| crystal | symmetry | system | method | remark | specific surface energy [J/m^2] |
|---|---|---|---|---|---|
| Ti6C5 | C2/m | (131) surface | LDA | - | 2.27 |
| BaHgGeTe₄ | Ama2, no. 40 | (120)-oriented surface | r2SCAN | perhaps lowered by a distortion | 0.33 |
| Sc2MgO | R-3m | (0001) surface | r²SCAN+rVV10 | - | 1.37 |
| In6Sn7 | R-3m | (0001) surface | RPBE | - | 0.20 |
| Pd₁₅InBi₄ | P4/mmm, no. 123 | (001)-oriented surface | r2SCAN | - | 1.02 |
| MgSnAsP | I212121 | (001) surface | r2SCAN | - | 0.76 |
| LiBaP | P6₃/mmc, no. 194 | (101̄1)-oriented surface | r2SCAN | - | 0.60 |
| Sc₅Zr₅Ga₆ | Amm2, no. 38 | (011)-oriented surface | r2SCAN | - | 1.51 |
| CaHf₃N₄ | P6₃/mmc, no. 194 | (0001)-oriented surface | r2SCAN | - | 1.60 |
| Al₃BC₃ | P6₃/mmc, no. 194 | (101̄0)-oriented surface | r²SCAN+rVV10 | - | 1.84 |
| YNiCuSi₂ | I4̄m2, no. 119 | (104)-oriented surface, no spin | r2SCAN | - | 1.65 |
| Na3BN2 | P21/c | (11-1) surface | r²SCAN+rVV10 | - | 0.66 |
| HfCuSiAs | P4/nmm, no. 129 | (001)-oriented surface | r2SCAN | - | 1.45 |
| Ta₂NiSi₂ | C2/m, no. 12 | (101̄)-oriented surface, no spin | r2SCAN | - | 2.65 |
| Ni2MnGa | I4/mmm | (100) surface | r2SCAN | - | 1.92 |
| Sr₅Tl₃ | I4/mcm, no. 140 | (103)-oriented surface | PBEsol | - | 0.52 |
| Y₄ThN₅ | I4/m, no. 87 | (310)-oriented surface | r²SCAN+rVV10 | - | 1.34 |
| Y₂O₂(CO₃) | Cmcm, no. 63 | (100)-oriented surface | r2SCAN | - | 0.77 |
| Cs2SnP2 | Ibam | (100) surface | r²SCAN+rVV10 | - | 0.29 |
| Nb₄GaB | P4/mcc, no. 124 | (111)-oriented surface | r2SCAN | - | 2.71 |
| ThCr2Si2-type LaCo₂Si₂ | - | (001)-oriented surface | r2SCAN | - | 1.42 |
| Hf₃Zn₃O | Fd3̄m, no. 227 | (111)-oriented surface | r2SCAN | - | 1.70 |
| Zr₆PtSn | Pm3̄, no. 200 | (211)-oriented surface | r2SCAN | - | 1.68 |
| ordered MgTe₀.₇₅Se₀.₂₅ | I4̄2m, no. 121 | (103)-oriented surface | r²SCAN+rVV10 | - | 0.61 |